{"compound": "CdMg2O3", "space_group": "Cc", "method": "r2SCAN", "wavenumber of the most intense infrared band [cm-1]": 495, "IIR of the strongest band [km/mol]": 519, "infrared intensity sum [km/mol]": 3022, "largest ωLO among the polar modes [cm-1]": 655}
{"compound": "ordered AgInTe0.5Se1.5", "space_group": "C2", "system": "conduction-band electrons", "method": "r²SCAN+SOC", "remark": "The undoped crystal's own electrons and holes change the coefficient by 10 μV/K or more up to 10¹⁸ per cm³ at 900 K, and the second set's often at heavier doping and lower temperature too. Those values hang on the gap, and on giving electrons and holes the same relaxation time. r2SCAN usually makes a gap too narrow. HSE06 gives these bands a gap of 0.85 eV", "(S²σ/τ)_max at room temperature [×10¹⁰ W/(m K² s)]": 0.93, "(S²σ/τ)_max at T = 600 K [×10¹⁰ W/(m K² s)]": 2.6, "(S²σ/τ)_max at T = 900 K [×10¹⁰ W/(m K² s)]": 4.9}
{"compound": "Fe3Pb4O8Br", "space_group": "P4/mmm", "method": "r²SCAN+U", "distance to the convex hull [meV per atom]": 22, "theoretical density [g/cc]": 8.25, "formation energy E_f calculated with spin–orbit coupling (SOC) [eV atom⁻¹]": -1.397}
{"compound": "InAsO3", "space_group": "R3m", "system": "at 300 K", "method": "r2SCAN", "intragranular κ_lat along the a axis (grain size 100 nm) [W/m·K]": 4.6, "κL along b in a single 100 nm grain [W/m·K]": 4.6, "grain-interior phonon thermal conductivity parallel to c at 100 nm grain size [W/m·K]": 2.8}
{"compound": "Cu2WSe4", "space_group": "I-42m", "system": "at 300 K", "method": "r²SCAN+rVV10", "median vg of heat-carrying phonons along the direction of lowest κ [km/s]": 1.0, "median phonon lifetime (heat-carrying modes, minimum-κ direction) [ps]": 47}
{"compound": "SnPtSe4", "space_group": "P2/m", "system": "absolute temperature 300 K", "method": "r²SCAN+rVV10", "upper cut-off frequency enclosing 50% of the integrated spectral thermal conductivity κ(ω) for 100 nm grains [cm-1]": 67, "upper cut-off frequency enclosing 90% of the integrated spectral thermal conductivity κ(ω) for 100 nm grains [cm-1]": 119}
{"compound": "YN", "space_group": "P6_3/mmc", "system": "absolute temperature 600 K", "method": "r2SCAN", "phonon thermal conductivity along the a axis [W/m·K]": 15, "κL,b [W/m·K]": 15, "lattice thermal conductivity along the c axis [W/m·K]": 31}
{"compound": "CrBaSe2F", "space_group": "P2_1/m", "method": "r2SCAN", "upper limit of the phonon spectrum [cm-1]": 483, "frequency of the highest longitudinal optical (LO) mode at the Γ point [cm-1]": 483, "average phonon frequency ⟨ω⟩ [cm-1]": 171, "Debye temperature from the first moment of the phonon density of states [K]": 328, "largest frequency gap in the phonon band structure [cm-1]": 107, "zero-point energy (ZPE) [meV per atom]": 31.8}
{"compound": "SnCu2Te3", "space_group": "Imm2", "method": "r²SCAN+rVV10", "percentage lattice strain Δa/a at 1% volume dilatation": 0.34, "per cent change in b-axis length for a unit-cell volume change of 1 per cent": 0.33, "linear strain along c (%) per 1% increase in volume": 0.33}
{"compound": "CrTeS", "space_group": "F-43m", "system": "absolute temperature 300 K", "method": "r2SCAN", "frequency below which phonons contribute 50% of κL [cm-1]": 28, "frequency below which phonons contribute 90% of κL [cm-1]": 80}
{"compound": "NiZrGe", "space_group": "Pnma", "method": "r²SCAN+SOC", "remark": "The undoped crystal's own electrons and holes change the coefficient by 10 μV/K or more up to 10²¹ per cm³ at 300 K, up to 10²¹ at 600 K and up to 10²¹ at 900 K, and the second set's often at heavier doping and lower temperature too. Those values, of which some even have their sign reversed, hang on the overlap, and on giving electrons and holes the same relaxation time. HSE06 gives these bands no gap", "Seebeck coefficient at zero doping and 300 K with 1/τ(E) ∝ DOS(E) [μV/K]": 21, "Seebeck coefficient at zero doping and 600 K with 1/τ(E) ∝ DOS(E) [μV/K]": -1, "Seebeck coefficient at zero doping and 900 K with 1/τ(E) ∝ DOS(E) [μV/K]": -15}
{"compound": "GdLaO3", "space_group": "Pnma", "method": "r2SCAN", "first-neighbor distance r(Gd–O) [Å]": 2.28, "first-neighbor distance r(La–O) [Å]": 2.36}